When SnGe2Te3 [P3m1] is calculated with HSEsol, the theoretical least direct gap is 0.77 eV, the density is 6.40 g/cm³ and the energy above competing phases is 20 meV/atom.

When Cd7SiAs6 [P2_13, #198] is calculated with r2SCAN+rVV10, the volume is 24.3 Å³ per atom.

When In2Sc2N [R-3m, #166] is calculated with r2SCAN, the phonon-limited resistivity at 300 K along the best direction in r2SCAN, with any correction for spin-orbit coupling is 15.97 μΩ cm.

When TiHf5Ba2Ra4O18 [C2/m, #12] is calculated with r2SCAN, the shear modulus is 108 GPa and the Young's modulus is 268 GPa.

When YbHfCo4 [F-43m] is calculated with r2SCAN, the magnetic moment is 0.74 μB per atom.

We ran r2SCAN on LaYB6F24 [R-3, #148] and found that its density is 2.65 g/cm³, its energy above competing phases is 29 meV/atom and its cohesive energy is 5.45 eV/atom.

We ran r2SCAN, for the best-conducting or the mean polarisation on Sc3S4 [C2/m] (remark: above a zero of ε1 at 0.93 eV that is too damped to count) and found that its energy of the lowest plasmon for the best-conducting or the mean polarisation is 19.06 eV.

We ran r2SCAN+U on V3Cu2AgSr2O12 [C2/c, #15] and found that its free path beyond which half of the heat is carried at 300 K by the Boltzmann equation in r2SCAN+U is 8.9 nm and its share of the heat-carrying phonons' scattering that is by four-phonon collisions at 300 K by the Boltzmann equation in r2SCAN+U is 11.9 %.